DFT results

With rVV10, we obtain for neutral Nb on the Mo site (next to 3 S and 3 Se) in Mo3Nb2S7Se3 [Cm] (supercell of 45 atoms) (remark: doubtful: the average over energy may be far from the value at the Fermi level itself, and can even change the other way) a DOS near EF (about ±0.4 eV) of 0.403 states/eV per atom. Calculations on Na replacing Zr in Te4TiZr [P2/m] (substituted fraction x = 1/4) with r²SCAN+rVV10 yield a DOS near EF (about ±0.4 eV) of 0.371 states/eV per atom. Calculations on a neutral Rh self-interstitial in Al5RhZr [P4/mmm] (supercell of 28 atoms) with DFT-PBEsol yield a DOS near EF (about ±0.4 eV) of 0.313 states/eV per atom. Calculations on Ge replacing Ga (next to 12 Fe and 2 Ga) in Fe13Ga3 [Amm2] (substituted fraction x = 1/6) with DFT-PBEsol yield a DOS near EF (about ±0.4 eV) of 0.910 states/eV per atom, a spin polarisation of the electronic states near the Fermi level of -15.66 %, a net spin magnetic moment per cell of 54.89 μB and a largest local magnetic moment (spin contribution) of 2.405 μB. With DFT-HSE06, we obtain for a neutral Al vacancy (next to 8 Al and 2 Fe) in LaFeAl11 [P-1] (26-atom cell) a DOS near EF (about ±0.4 eV) of 0.366 states/eV per atom. Calculations on a neutral Sb-on-Sn antisite (next to 11 Ag and 1 Cu) in Ag11CuSn3Sb [Pmm2] (32-atom cell) with DFT-HSE06 yield a DOS near EF (about ±0.4 eV) of 0.218 states/eV per atom. With rMS-RPBEl, we obtain for neutral Cu on the Mg site in CuLaMgZn [F-43m] (supercell of 32 atoms) a DOS near EF (about ±0.4 eV) of 0.561 states/eV per atom. With DFT-r2SCAN, we obtain for MoSi2Ti5 [P-4m2] a DOS near EF (about ±0.4 eV) of 1.241 states/eV per atom. With DFT-r2SCAN, we obtain for Fe replacing Mn in MnSc2Si2Ti [P-4m2] (substituted fraction x = 1/4) (remark: doubtful) a DOS near EF (about ±0.4 eV) of 0.622 states/eV per atom, a spin polarisation of the electronic states near the Fermi level of -15.00 %, a net spin magnetic moment per cell of 4.803 μB and a largest local magnetic moment (spin contribution) of 3.273 μB. Calculations on a neutral Pt vacancy defect (site 3 of 5) in Mn3Pt12Sn [P4/mmm] (supercell of 32 atoms) with TASK yield a DOS near EF (about ±0.4 eV) of 0.625 states/eV per atom, a spin polarisation of the electronic states near the Fermi level of 10.39 %, a net spin magnetic moment per cell of 27.8 μB and a largest local magnetic moment (spin contribution) of 4.260 μB. Calculations on Ru replacing Co in CoLa [P63/mmc] (substituted fraction x = 1/16) with DFT-PBEsol yield a DOS near EF (about ±0.4 eV) of 0.808 states/eV per atom, a spin polarisation of the electronic states near the Fermi level of -2.43 %, a net spin magnetic moment per cell of 7.626 μB and a largest local magnetic moment (spin contribution) of 0.768 μB. Calculations on Fe2MnSi [Fm-3m] with DFT-PBEsol yield a DOS near EF (about ±0.4 eV) of 0.817 states/eV per atom, a spin polarisation of the electronic states near the Fermi level of 84.46 % and a largest local magnetic moment (spin contribution) of 2.412 μB. With HISS, we obtain for Pt replacing Si in CsCl-type ruthenium monosilicide (substituted fraction x = 1/16) a DOS near EF (about ±0.4 eV) of 0.157 states/eV per atom. Calculations on Sc3P2Bi [P63/mmc] with DFT-PBEsol yield a DOS near EF (about ±0.4 eV) of 0.407 states/eV per atom. With DFT-PBEsol, we obtain for Sc replacing Ni in In3Ni2 [P-3m1] (Sc doping level: 16.7%) a DOS near EF (about ±0.4 eV) of 0.446 states/eV per atom. With DFT-PBEsol, we obtain for Ag replacing Pt in In3Pt2 [P-3m1] (Ag doping level: 8.33%) a DOS near EF (about ±0.4 eV) of 0.264 states/eV per atom.